{"compound": "Sb2Sc3Te", "space_group": "Cmcm", "method": "DFT (r2SCAN)", "shear modulus [GPa]": 44, "Young's modulus [GPa]": 108}
{"compound": "As4PtSe8Tl2", "space_group": "P-1", "method": "r2SCAN+rVV10", "shear modulus [GPa]": 9, "Young's modulus [GPa]": 23}
{"compound": "Sc3Hf4Ir4Pt3Sb7", "space_group": "Imm2", "method": "DFT (r2SCAN)", "shear modulus [GPa]": 70, "Young's modulus [GPa]": 181}
{"compound": "Co2CuHf2LiSn2", "space_group": "R3m", "method": "DFT (r2SCAN)", "shear modulus [GPa]": 63, "Young's modulus [GPa]": 165}
{"compound": "Cr2SiB2", "space_group": "Cmmm", "method": "DFT (r2SCAN)", "shear modulus [GPa]": 169, "Young's modulus [GPa]": 424}
{"compound": "Gd2O7Si2", "space_group": "C2/m", "method": "DFT (r2SCAN)", "shear modulus [GPa]": 55, "Young's modulus [GPa]": 146}
{"compound": "Li2Sn2S3 (lithium tin sulfide)", "space_group": "R-3m", "method": "r2SCAN+rVV10", "shear modulus [GPa]": 30, "Young's modulus [GPa]": 76}
{"compound": "AlC2P", "space_group": "Pmc2_1", "method": "DFT (r2SCAN)", "shear modulus [GPa]": 167, "Young's modulus [GPa]": 396}
{"compound": "Mn5Pt7", "space_group": "Pmmm", "method": "DFT (r2SCAN)", "shear modulus [GPa]": 81, "Young's modulus [GPa]": 211}
{"compound": "BrLuO", "space_group": "R-3m", "method": "r2SCAN+rVV10", "shear modulus [GPa]": 24, "Young's modulus [GPa]": 60}
{"compound": "MnCo2Ga4", "space_group": "P4/mmm", "method": "DFT (r2SCAN)", "shear modulus [GPa]": 66, "Young's modulus [GPa]": 165}
{"compound": "SrCr2VO6 (strontium chromium vanadium oxide)", "space_group": "Cmc2_1", "method": "r2SCAN+U", "shear modulus [GPa]": 56, "Young's modulus [GPa]": 144}
{"compound": "MgCoO2 (magnesium cobalt oxide)", "space_group": "P3m1", "method": "DFT (r2SCAN)", "shear modulus [GPa]": 48, "Young's modulus [GPa]": 130}
{"compound": "AlMg2Na2O12P3", "space_group": "C2", "method": "DFT (r2SCAN)", "shear modulus [GPa]": 22, "Young's modulus [GPa]": 54}
{"compound": "ScTaCN", "space_group": "P4/mmm", "method": "DFT (r2SCAN)", "shear modulus [GPa]": 210, "Young's modulus [GPa]": 504}
{"compound": "Ca3AlO (calcium aluminum oxide)", "space_group": "Pm-3m", "method": "DFT (r2SCAN)", "shear modulus [GPa]": 32, "Young's modulus [GPa]": 80}
{"compound": "Al2C3N6", "space_group": "R-3c", "method": "r2SCAN+rVV10", "shear modulus [GPa]": 56, "Young's modulus [GPa]": 145}
{"compound": "intermetallic CoNi4Be8", "space_group": "I-42m", "method": "DFT (r2SCAN)", "shear modulus [GPa]": 86, "Young's modulus [GPa]": 220}
{"compound": "intermetallic Co7Ni8Ga", "space_group": "I4/mmm", "method": "DFT (r2SCAN)", "shear modulus [GPa]": 64, "Young's modulus [GPa]": 174}
{"compound": "ordered Zr0.75Ti0.25O2", "space_group": "P2_1", "method": "r2SCAN+rVV10", "shear modulus [GPa]": 85.1, "Young's modulus [GPa]": 220}
{"compound": "intermetallic Ca2Cu", "space_group": "Pnma", "method": "r2SCAN+rVV10", "shear modulus [GPa]": 12, "Young's modulus [GPa]": 32}
{"compound": "Mo4O8Si", "space_group": "F-43m", "method": "DFT (r2SCAN)", "shear modulus [GPa]": 83, "Young's modulus [GPa]": 215}
{"compound": "W2AlB2", "space_group": "P4/mbm", "method": "r2SCAN+rVV10", "shear modulus [GPa]": 178, "Young's modulus [GPa]": 448}
{"compound": "AgAlGeO4", "space_group": "I-4", "method": "r2SCAN+rVV10", "shear modulus [GPa]": 26, "Young's modulus [GPa]": 71}
{"compound": "intermetallic FeNiAl2", "space_group": "Pmmm", "method": "DFT (r2SCAN)", "shear modulus [GPa]": 78, "Young's modulus [GPa]": 198}
{"compound": "AuBiP2S6", "space_group": "R3", "method": "DFT (r2SCAN)", "shear modulus [GPa]": 9, "Young's modulus [GPa]": 24}
{"compound": "CuBe4N3 (copper beryllium nitride)", "space_group": "R-3m", "method": "r2SCAN+rVV10", "shear modulus [GPa]": 132, "Young's modulus [GPa]": 325}
{"compound": "Lu3ZrN4 (lutetium zirconium nitride)", "space_group": "C2/m", "method": "DFT (r2SCAN)", "shear modulus [GPa]": 164, "Young's modulus [GPa]": 390}
{"compound": "Mn3Sb (manganese antimonide)", "space_group": "Cmcm", "method": "DFT (r2SCAN)", "shear modulus [GPa]": 34, "Young's modulus [GPa]": 88}
{"compound": "K5Ni6O12", "space_group": "P1", "method": "r2SCAN+U", "shear modulus [GPa]": 23, "Young's modulus [GPa]": 58}
{"compound": "half-Heusler PtSbSc", "space_group": "F-43m", "method": "r2SCAN+rVV10", "shear modulus [GPa]": 62, "Young's modulus [GPa]": 159}
{"compound": "Cs2TlCu3O3", "space_group": "I-4", "method": "r2SCAN+U", "shear modulus [GPa]": 7, "Young's modulus [GPa]": 19}